First-principles data

At the LAK level, PdCoOS in R3m shows an electronic DOS in a window of about ±0.4 eV centered on the Fermi energy of 0.245 states/eV per atom.
At the PBE level, the P_Ge defect in Si2CGe in P-4m2, #115 (1 of 8 replaced) shows an electronic DOS in a window of about ±0.4 eV centered on the Fermi energy of 0.182 states/eV per atom.
At the LDA level, the Te_S defect (next to 3 Nb) in NbSnS4 in P-3m1, #164 (1 of 16 replaced) shows an electronic DOS in a window of about ±0.4 eV centered on the Fermi energy of 0.314 states/eV per atom.
According to revPBE, the N_C defect (site 1 of 6) in NbSiC2 in P3m1, #156 (doped with 5.56% nitrogen) has an electronic DOS in a window of about ±0.4 eV centered on the Fermi energy of 0.374 states/eV per atom.
According to r2SCAN, the Co_Au defect in MnFeAuAl in F-43m, #216 (1 of 8 replaced) has an electronic DOS in a window of about ±0.4 eV centered on the Fermi energy of 0.522 states/eV per atom, a degree of spin polarisation around E_F of 20.69 %, a cell spin magnetic moment of 38.67 μB and a largest single-site spin moment (m_max) of 3.383 μB.
At the rev-vdW-DF2 level, the O_C defect (site 1 of 8) in Hf2Ta3Nb3C8 in Cm, #8 (doped with 12.5% oxygen) shows an electronic DOS in a window of about ±0.4 eV centered on the Fermi energy of 0.299 states/eV per atom.
According to PBE+SOC, Sr3Ca5In2Bi2 in Fmm2, #42 has an electronic DOS in a window of about ±0.4 eV centered on the Fermi energy of 0.622 states/eV per atom.
According to PBEsol, NbMo2 in P-3m1, #164 has an electronic DOS in a window of about ±0.4 eV centered on the Fermi energy of 0.894 states/eV per atom.
According to PBE, the V_Al^0 defect in B2 CoAl in Pm-3m, #221 (cell size N_atoms = 32) has an electronic DOS in a window of about ±0.4 eV centered on the Fermi energy of 0.406 states/eV per atom.
According to PBE, a neutral Ge vacancy (site 5 of 5) in Sn2Si3Ge5 in Cm (30-atom cell) has an electronic DOS in a window of about ±0.4 eV centered on the Fermi energy of 0.243 states/eV per atom.
According to LDA (VWN), Hf2Ti2AlN3 in P63/mmc, #194 has an electronic DOS in a window of about ±0.4 eV centered on the Fermi energy of 0.280 states/eV per atom.
At the LDA level, rock-salt CdO shows an electronic DOS in a window of about ±0.4 eV centered on the Fermi energy of 0.315 states/eV per atom.
At the RPBE level, a neutral Cd-on-As antisite in Pt5CdAs in P4/mmm (28-atom cell) (remark: doubtful) shows an electronic DOS in a window of about ±0.4 eV centered on the Fermi energy of 0.598 states/eV per atom.
According to PBEsol, LaCu2Ge2 in I4/mmm, #139 has an electronic DOS in a window of about ±0.4 eV centered on the Fermi energy of 0.266 states/eV per atom.
According to r2SCAN+D3(BJ), Si4GeC3 in P-43m (remark: doubtful) has an electronic DOS in a window of about ±0.4 eV centered on the Fermi energy of 0.094 states/eV per atom.
According to r2SCAN+D3(BJ), Nb2WCN2 in P3m1, #156 has an electronic DOS in a window of about ±0.4 eV centered on the Fermi energy of 0.144 states/eV per atom.
According to PBEsol, the Hf_Ta^0 defect in HfTaCN in R3m, #160 (cell size N_atoms = 28) has an electronic DOS in a window of about ±0.4 eV centered on the Fermi energy of 0.272 states/eV per atom.
At the r2SCAN level, O substituting for C (next to 2 Hf and 4 Zr) in HfZr4C2N3 in Cm (1 in 6) shows an electronic DOS in a window of about ±0.4 eV centered on the Fermi energy of 0.253 states/eV per atom.
At the PBE level, GeSi2C2Sn in Cm, #8 shows an electronic DOS in a window of about ±0.4 eV centered on the Fermi energy of 0.227 states/eV per atom.
According to PBEsol, the C_B defect in Mo5B2Si in Fmmm, #69 (1 of 8 replaced) has an electronic DOS in a window of about ±0.4 eV centered on the Fermi energy of 0.621 states/eV per atom.
At the r2SCAN level, the Sn_In defect in In2MnFeO6 in P-6m2, #187 (1 of 6 replaced) (remark: not the ground state; doubtful) shows an electronic DOS in a window of about ±0.4 eV centered on the Fermi energy of 0.157 states/eV per atom and a degree of spin polarisation around E_F of -27.62 %.
At the PBEsol level, Ag2CuAl9 in P4/mmm shows an electronic DOS in a window of about ±0.4 eV centered on the Fermi energy of 0.365 states/eV per atom.
At the PBEsol level, a neutral Ti vacancy (site 2 of 2) in HfNbTi2O8 in P1 (36-atom cell) (remark: doubtful) shows an electronic DOS in a window of about ±0.4 eV centered on the Fermi energy of 0.180 states/eV per atom.
According to PBE, the Mn_Ta defect in Ta2NbC3 in Immm, #71 (doped with 10% manganese) has an electronic DOS in a window of about ±0.4 eV centered on the Fermi energy of 0.368 states/eV per atom, a degree of spin polarisation around E_F of 2.57 %, a cell spin magnetic moment of 2.788 μB and a largest single-site spin moment (m_max) of 2.680 μB.